Simulation summary

1. Si on Ga's site with added H near the interface of Al2O3 on GaN(0001), 0.9 Å from the Al2O3/Ga-face GaN(0001) interface (interface 1), on the GaN side: HSE06 (remark: one site in one model; a metastable level; the passivant doesn't stay bonded at the defect; this method missed its lab check) E(+1/0) − E_V, with E_V of GaN 1.08 eV